Calculated properties

orthorhombic BaAg2HfSe4 in I222 by r²SCAN → orientationally averaged electronic relative permittivity εr,∞ 6.523, long-wavelength refractive index n∞ averaged over polarisation directions 2.554
tetragonal Cd2BaP2 in I4/mmm by vdW-DF3-opt2 → mean atomic volume 24 Å3/atom
tetragonal PtNiCu2 in P4/mmm by HSE → mean atomic volume 12 Å3/atom
rhombohedral zinc hexafluorozirconate in R-3 by GGA-PBEsol (remark: without LO-TO splitting) → maximum zone-center phonon frequency (no LO-TO splitting) 652 1/cm
cubic Mg2GeS4 in Fd-3m by GGA-PBEsol → bulk modulus B 75 GPa
tetragonal Y2HfO3 in I4/mmm by MACE-MPA-0 (machine-learned potential) → bulk modulus B 173 GPa
tetragonal Ba2SeH2 in I4/mmm by GGA-PBEsol → C13 22.64 GPa, C33 62.19 GPa, C44 14.93 GPa, ν (Hill average) 0.290, longitudinal sound velocity vl (polycrystalline) 3.517 km s⁻¹, polycrystalline transverse sound velocity 1.911 km s⁻¹
monoclinic LiH2I in P21/m by rVV10 → electron effective mass m* 0.57 m₀